Simulation summary

Crystal  System  Method  Remark  Stable defect charge at E_F − E_V = 0, with E_V that of Ge [e]  Most stable charge state for a Fermi level at the Ge conduction-band edge [e]
germanium vacancy close to the Ge(001)/GeO2 interface  5.1 Å into the Ge from interface 1, at a site bonded to 4 Ge  hybrid DFT (HSE06)  one site in one model; shallow levels aren't counted  0.00  -2